According to DFT (PBEsol), C substituting for N (site 4 of 8) in GeSi2N4 in Pm (4.17% C) has a total magnetic moment per cell of 1 Bohr magnetons and a largest local magnetic moment (spin contribution) of 0.371 Bohr magnetons.
According to hybrid DFT (HSE06), W on the Ta site in rhombohedral Ba2LaO6Ta in R-3 (sublattice concentration 1/4) (remark: doubtful) has a total magnetic moment per cell of 1 Bohr magnetons.
At the r2SCAN+rVV10 level, As on the S site (site 2 of 3) in trigonal S3SeSn2 in P3m1 (1-in-12 doping, with +1% equibiaxial strain parallel to (0001)) (remark: doubtful) shows a total magnetic moment per cell of 0.111 Bohr magnetons and a largest local magnetic moment (spin contribution) of 0.026 Bohr magnetons.
According to mBJ, N on the O site (next to 1 Si and 2 Sn) in orthorhombic O8SiSn3 in Cmmm (sublattice concentration 1/16) has a total magnetic moment per cell of 1 Bohr magnetons and a largest local magnetic moment (spin contribution) of 0.657 Bohr magnetons.
At the DFT (r2SCAN) level, N on the O site (site 3 of 6) in orthorhombic O9Pb3Ti2Zr in Pmm2 (sublattice concentration 1/18) (remark: doubtful) shows a total magnetic moment per cell of 1 Bohr magnetons and a largest local magnetic moment (spin contribution) of 0.510 Bohr magnetons.
According to DFT (PBEsol), a neutral N vacancy (site 8 of 8) in ZrGe2Si3N8 in Pm (42-atom cell) (remark: doubtful: the moment doesn't fit the electron count, so bands are partly filled on this k-mesh) has a total magnetic moment per cell of 0.667 Bohr magnetons and a largest local magnetic moment (spin contribution) of 0.070 Bohr magnetons.
According to SCAN, a neutral Ti monovacancy (site 2 of 2) in trigonal BaO9SnSr2Ti2 in P3m1 (30-atom supercell) has a total magnetic moment per cell of 4 Bohr magnetons and a largest local magnetic moment (spin contribution) of 0.608 Bohr magnetons.
According to DFT (PBE), Te on the Br site (site 2 of 2) in trigonal BrCl2Li3 in P3m1 (sublattice concentration 1/8) has a total magnetic moment per cell of 1 Bohr magnetons and a largest local magnetic moment (spin contribution) of 0.339 Bohr magnetons.
At the PBE+D3(BJ) level, a neutral Si monovacancy in low cristobalite (silicon dioxide) (24-atom supercell) shows a total magnetic moment per cell of 4 Bohr magnetons and a largest local magnetic moment (spin contribution) of 0.565 Bohr magnetons.
According to rVV10, a neutral Te monovacancy (site 2 of 3) in trigonal Mo2SeTe3 in P3m1 (24-atom supercell) (remark: doubtful) has a total magnetic moment per cell of 0.125 Bohr magnetons and a largest local magnetic moment (spin contribution) of 0.039 Bohr magnetons.
At the r2SCAN+rVV10 level, a neutral Ge monovacancy in orthorhombic GeO4Si in Cmmm (24-atom supercell) shows a total magnetic moment per cell of 3.979 Bohr magnetons and a largest local magnetic moment (spin contribution) of 0.584 Bohr magnetons.
At the DFT (PBE) level, the neutral N self-interstitial in GaN (gallium(III) nitride) (36-atom supercell) shows a total magnetic moment per cell of 1 Bohr magnetons and a largest local magnetic moment (spin contribution) of 0.210 Bohr magnetons.
At the hybrid DFT (HSE06) level, P on the Si site (site 5 of 5) in trigonal Ge7Si5 in P3m1 (5% P-doped) (remark: doubtful) shows a total magnetic moment per cell of 0.500 Bohr magnetons and a largest local magnetic moment (spin contribution) of 0.012 Bohr magnetons.
At the rev-vdW-DF2 level, a neutral Mo-on-Te antisite defect (next to 3 Mo) in trigonal MoS2Te2W in P3m1 (24-atom supercell) shows a total magnetic moment per cell of 2 Bohr magnetons and a largest local magnetic moment (spin contribution) of 1.378 Bohr magnetons.
At the revPBE level, a neutral Ba monovacancy in B1 barium monoxide (32-atom supercell) shows a total magnetic moment per cell of 1.982 Bohr magnetons and a largest local magnetic moment (spin contribution) of 0.242 Bohr magnetons.
According to r2SCAN0, Bi substituting for Pb (site 1 of 3) in Pb3GeSi3C5 in P3m1 (1 in 9) (remark: doubtful) has a total magnetic moment per cell of 0.999 Bohr magnetons.
At the DFT (r2SCAN) level, Se on the Cl site in NaCl (table salt) (sublattice concentration 1/16) shows a total magnetic moment per cell of 0.998 Bohr magnetons and a largest local magnetic moment (spin contribution) of 0.486 Bohr magnetons.
According to DFT (PBEsol), Pb on the In site in tetragonal Al2InN4Sc in I-4 (1-in-4 doping, with -1% equibiaxial strain parallel to (001)) (remark: doubtful) has a total magnetic moment per cell of 0.103 Bohr magnetons and a largest local magnetic moment (spin contribution) of 0.018 Bohr magnetons.
At the DFT (PBE) level, a neutral As-on-In antisite defect (site 3 of 4) in monoclinic AlAs5In4 in Cm (30-atom supercell) (remark: doubtful) shows a total magnetic moment per cell of 0.222 Bohr magnetons and a largest local magnetic moment (spin contribution) of 0.025 Bohr magnetons.
According to DFT (LDA), Mn on the Sn site in trigonal Ge5Sn in P3m1 (sublattice concentration 1/4) has a total magnetic moment per cell of 3.148 Bohr magnetons and a largest local magnetic moment (spin contribution) of 2.852 Bohr magnetons.
According to DFT (PBEsol), In substituting for Si in willemite-II Si3N4 in I-43d (1 in 12) (remark: doubtful) has a total magnetic moment per cell of 0.000 Bohr magnetons and a largest local magnetic moment (spin contribution) of 0.000 Bohr magnetons.
According to PBEsol+D3(BJ), a neutral N monovacancy (site 4 of 4) in monoclinic GeMg2N4Si in Pc (32-atom supercell) has a total magnetic moment per cell of 0.999 Bohr magnetons and a largest local magnetic moment (spin contribution) of 0.135 Bohr magnetons.
At the PBE0 level, a neutral Cd-on-Te antisite in CdTe in P3m1 (36-atom cell) (remark: doubtful) shows a total magnetic moment per cell of 0.000 Bohr magnetons.
According to WC, Sn substituting for Sb in Ga3PAsSb in P3m1 (1 in 4) (remark: doubtful) has a total magnetic moment per cell of 0.001 Bohr magnetons and a largest local magnetic moment (spin contribution) of 0.000 Bohr magnetons.